Computed values

| formula | symmetry | case | theory | remark | length of the most compressed Zn-S bond, S core [Å] | maximum Zn–S bond length at the S core [Å] | d(S-S) at the S core [Å] |
|---|---|---|---|---|---|---|---|
| zinc monosulfide (ZnS) | No. 216 | undissociated 60° dislocation, b = 1/2⟨110⟩, ξ ∥ ⟨110⟩, (111) glide plane, most favourable core geometry identified, periodic array of dipoles with cores spaced 18 Å | r2SCAN | not checked against measurements | 2.21 | 2.52 | 2.13 |